Within r²SCAN+rVV10 with HSE06 band edges, Pm-3m LaPd₃(110) on a P4/nmm LiOH(001) substrate (remark: this method failed a lab check: a barrier's change between two metals on one substrate) is found to have a Schottky barrier Φn of 1.04 eV and a Schottky barrier Φp of 5.15 eV.
Pm-3m LaZn(100) on a F-43m CuBr(100) substrate was studied in r²SCAN+rVV10 with HSE06 band edges (remark: this method failed a lab check: a barrier's change between two metals on one substrate), where its Schottky barrier Φn equals 1.11 eV and its Schottky barrier Φp equals 1.08 eV.
Pmn2₁ WTe₂(001) on a P-1 HfZrO₄(110) [baddeleyite (110)] substrate was studied in r²SCAN+rVV10 with HSE06 band edges (remark: this method failed a lab check: a barrier's change between two metals on one substrate), where its Schottky barrier Φn equals 3.27 eV and its Schottky barrier Φp equals 2.09 eV.
the Au(111)/LaAlO₃(11−20) (rhombohedral perovskite type) interface was studied in r²SCAN+rVV10 with HSE06 band edges, where its Schottky barrier Φn equals 2.12 eV.
Within r²SCAN+rVV10 with HSE06 band edges, Fm-3m Th(111) on a P-3m1 BaMg₂Sb₂(0001) substrate (remark: this method failed a lab check: a barrier's change between two metals on one substrate) is found to have a Schottky barrier Φn of 0.187 eV and a Schottky barrier Φp of 0.979 eV.
Within r²SCAN+rVV10 with HSE06 band edges, a Bi(0001) contact to WSi₂N₄ monolayer (remark: this method failed a lab check: a barrier's change between two contacts, against spectra) is found to have a Schottky barrier Φn of 0.823 eV and a Schottky barrier Φp of 1.87 eV.
Within r²SCAN+rVV10 with HSE06 band edges, R-3m Y₂C(0001) on a P6₃/mmc InSe(0001) substrate (remark: this method failed a lab check: a barrier's change between two metals on one substrate) is found to have a Schottky barrier Φn of 0.463 eV and a Schottky barrier Φp of 0.659 eV.
Within r²SCAN with HSE06 band edges, Nb on an InP(110) substrate (remark: this method failed a lab check: a barrier's change between two contacts on one III–V crystal; this method failed a lab check: a barrier's change between two nitrides or other such compounds on Si or Ge) is found to have a Schottky barrier Φn of 0.283 eV and a Schottky barrier Φp of 1.05 eV.
Within r²SCAN+rVV10 with HSE06 band edges, P6/mmm SrPd5(10-10) on I-42d AgGaSe2(110) (remark: this method failed a lab check: a barrier's change between two metals on one substrate) is found to have a Schottky barrier Φn of 0.306 eV and a Schottky barrier Φp of 1.08 eV.
Within r²SCAN+rVV10 with HSE06 band edges, Fm-3m Pt(100) on Cm B4C(010) (remark: this method failed a lab check: a barrier's change between two metals on one substrate) is found to have a Schottky barrier Φn of 2.64 eV and a Schottky barrier Φp of 1.14 eV.
Er₃Si₅ on a Si(001) substrate was studied in r²SCAN with HSE06 band edges (remark: 4f levels left out), where its Schottky barrier Φn equals 0.174 eV and its Schottky barrier Φp equals 0.945 eV.
Within r²SCAN+rVV10 with HSE06 band edges, Pnma TiSi(001) on a Cc Cu₂SnS₃(010) substrate (remark: this method failed a lab check: a barrier's change between two metals on one substrate) is found to have a Schottky barrier Φn of -0.107 eV and a Schottky barrier Φp of 0.709 eV.
P4/mmm TiAl(101) on a F-43m BN(110) substrate was studied in r²SCAN+rVV10 with HSE06 band edges (remark: this method failed a lab check: a barrier's change between two metals on one substrate), where its Schottky barrier Φn equals 3.31 eV and its Schottky barrier Φp equals 2.48 eV.
I4/mmm SrGa4(112) on Pnnm RuSb2(010) was studied in r²SCAN+rVV10 with HSE06 band edges (remark: this method failed a lab check: a barrier's change between two metals on one substrate), where its Schottky barrier Φn equals -0.0549 eV and its Schottky barrier Φp equals 0.577 eV.
Within r²SCAN+rVV10 with HSE06 band edges, a RhTe₂ contact to ZrS₃ monolayer (remark: this method failed a lab check: a barrier's change between two contacts, against spectra) is found to have a Schottky barrier Φn of 0.555 eV and a Schottky barrier Φp of 1.47 eV.
Within r²SCAN+rVV10 with HSE06 band edges, R-3m Sb(0001) on a Fm-3m Mg₂Ge(111) substrate (remark: this method failed a lab check: a barrier's change between two metals on one substrate) is found to have a Schottky barrier Φn of 0.446 eV and a Schottky barrier Φp of -0.0243 eV.